{"compound": "InCr(BO₃)₂", "space_group": "R3̄, No. 148", "system": "bands: r2scan, kelvin: 600", "method": "r2SCAN+DMFT on the frontier bands at 600 K", "z component of the instantaneous local moment in frontier-band DMFT [Bohr magnetons]": 3}